Simulation summary

r²SCAN gives Cs3B13H16 (P23) an electric field gradient (EFG) Vzz at cesium nuclei of -4.57 ×10²¹ V/m², an EFG asymmetry parameter η at the Cs site of 0.37, an absolute value of eQV_zz/h at the cesium nucleus of 0.379 MHz and a max. NQR freq. (Cs) of 0.080 MHz.
r2SCAN+rVV10 predicts that AlBa3O (Pm-3m) (remark: metallic, and in good metals electrons carry most of the heat) has a K/μ of 2.07, a longitudinal elastic wave velocity (vl) of 3.58 km s⁻¹, a shear sound velocity of 1.94 km s⁻¹, an average acoustic velocity of 2.17 km s⁻¹, a T_Debye of 203 K and a minimum lattice thermal conductivity κ_min of 0.41 W m⁻¹ K⁻¹.
r2SCAN+rVV10 gives HgCs3I3 (R-3) an electric field gradient (EFG) Vzz at cesium nuclei of -1.65 ×10²¹ V/m², an EFG asymmetry parameter η at the Cs site of 0.33, an absolute value of eQV_zz/h at the cesium nucleus of 0.137 MHz, a max. NQR freq. (Cs) of 0.029 MHz, an electric field gradient (EFG) Vzz at iodine nuclei of -0.87 ×10²¹ V/m² and an EFG asymmetry parameter η at the I site of 0.29.
r²SCAN predicts that AlGa4Mg2Sr (R-3m) has an electric field gradient (EFG) Vzz at strontium nuclei of -1.75 ×10²¹ V/m², an EFG asymmetry parameter η at the Sr site of 0.00, an absolute value of eQV_zz/h at the strontium nucleus of 12.9 MHz, a max. NQR freq. (Sr) of 2.16 MHz, an electric field gradient (EFG) Vzz at magnesium nuclei of 0.47 ×10²¹ V/m² and an EFG asymmetry parameter η at the Mg site of 0.00.
r²SCAN gives AuPt2Zr (I4/mmm) an imaginary part of the interband dielectric function at 3 eV of 19 and an imaginary part of the interband dielectric function at 5 eV of 12.
r2SCAN+rVV10 shifted to the HSE06 gap predicts that LiTl2AgTe2 (Ibam) has a calculated absorption onset relative to the band gap of 0.69 eV, a threshold energy for direct absorption of 10 per micrometer of 2.02 eV, a linear absorption coefficient (direct transitions, 589 nm) of 15 per μm and an ideal solar cell efficiency for a 0.5 μm thick absorber with direct absorption only of 16.0 %.
HSE predicts that C11H11Cl4N3OPd (P-1) has a calculated VBM–CBM gap of 2.8 eV.
r²SCAN predicts that AlIn2N3 (Cmc21) has an energy above hull (E_hull) of 12 meV per atom, an energy of cohesion of 4.39 eV/atom and a density ρ of 6.08 g cm⁻³.
r2SCAN+rVV10 shifted to the HSE06 gap predicts that Lu3SCl7 (P3m1) has an ordinary refractive index at 589 nm of 1.91 and a nc(589 nm) of 1.84.
r²SCAN gives InMn2AgS4 (I-42m) a mean Ag Bader volume of 22.1 Å³, a mean Mn Bader volume of 14.1 Å³, a mean In Bader volume of 18.6 Å³ and a mean S Bader volume of 28.5 Å³.
r²SCAN gives Zr5C3N2 (R-3m) a number of 4d electrons per zirconium atom in filled states of 2.6, an occupied Zr 4d band center relative to the Fermi level of -3.82 eV, a number of 2p electrons per carbon atom in filled states of 3.3, an occupied C 2p band center relative to the Fermi level of -3.21 eV, a number of 2p electrons per nitrogen atom in filled states of 4.2 and an occupied N 2p band center relative to the Fermi level of -4.64 eV.
r2SCAN+rVV10 gives Ta2Se3S6 (P-1) a number of 5d electrons per tantalum atom in filled states of 3.6, a number of 4p electrons per selenium atom in filled states of 4.0, an occupied Se 4p band centre relative to the VBM of -3.05 eV, a number of 3p electrons per sulfur atom in filled states of 4.4 and an occupied S 3p band centre relative to the VBM of -2.95 eV.